DFT results

compound  system  method  remark  shortest H-Ru distance from the solute [Å]  shortest H-Ta distance from the solute [Å]  shortest H-Al distance from the solute [Å]  H solute charge from Bader analysis [e]  H solute Voronoi volume [Å³]
interstitial H at the coincidence interface of RuAl(110) with Ta-terminated WC-type TaN(0001)  most stable site, one solute atom per 1.51 nm², matched at 6:10 surface cells, rotated by 24.7°, TaN strained by 1.6% and -0.5%  DFT (r2SCAN)  an idealized interface, with no sites tried inside the TaN  1.86  1.94  2.53  -0.60  9.4